Boltzmann equation in PET-MAD, on a structure that the potential relaxed and DFT didn't run on Cs4TlPb2BiO6 (P21), temperature: 300 finished: off-diagonal share of the lattice thermal conductivity at 300 K in an MLIP-based BTE calculation = 31.07 %, relative weight of the four-phonon channel in the scattering of phonons that carry heat, from MLIP-based Boltzmann transport at 300 K = 11.6 %, phonon mean free path at 50% cumulative lattice thermal conductivity at 300 K (BTE, machine-learning potential) = 18.9 nm, 300 K lattice thermal conductivity (LTC) along a from the Peierls–Boltzmann equation using a machine-learned potential = 0.60 W/mK, BTE-calculated LTC along the b axis at 300 K using a machine-learning force field (MLFF) = 0.66 W/mK, κL,c(300 K) from MLIP + phonon BTE = 0.53 W/mK
DFT-r2SCAN run on Y3N2S (P-3m1), (01-13) face finished: surface energy σ = 1.10 J/m²
DFT-r2SCAN run on TiW3 intermetallic (Immm), (012) face finished: surface energy σ = 3.51 J/m²
DFT-r2SCAN run on aluminum telluride Al3Te5 (Pnnm) finished: calculated minimum direct band gap = 0.58 eV
r2SCANh run on zinc beryllium sulfide Zn3BeS4 (R3m) finished: magnetic moment = 0.00 μB/atom
DFT-r2SCAN run on silicon(IV) oxide (SiO2) (Pm) finished: static dielectric constant = 3.8; vs observed: SiO2 (amorphous, quartz glass): static permittivity = 3.8
r2SCAN+rVV10 run on orthorhombic indium(II) sulfide finished: density ρ = 5.15 g/cm3, decomposition energy ΔEd (compound minus competing phases) = -35 meV atom⁻¹, E_coh = 3.57 eV/atom; vs observed: density = 5.18 g/cm³
r2SCAN+rVV10 run on SbNOF6 (I213) finished: V/N = 13.4 Å³/atom
DFT-r2SCAN run on nickel gallium germanide Ni3Ga5Ge (P3m1) finished: formation energy per atom = -0.31 eV/atom
DFT-r2SCAN run on PtZn4 (Cm) finished: density ρ = 10.41 g/cm3, decomposition energy ΔEd (compound minus competing phases) = 15 meV atom⁻¹, E_coh = 2.65 eV/atom, electronic DOS g(EF) = 0.20 per eV per atom
DD-RSH-CAM with spin-orbit coupling run on Sr(NH3)2Te (C2/c) finished: calculated band gap = 3.77 eV
derived from AMSET without the carriers' screening of phonons (r2SCAN's bands fitted to HSE06's, with spin-orbit coupling), and from the phonons' Boltzmann equation (r2SCAN+rVV10) run on zirconium tin selenide ZrSn2Se4 (Pbam) finished: peak p-type ZT at 600 K with the lattice thermal conductivity scaled from 300 K = 0.39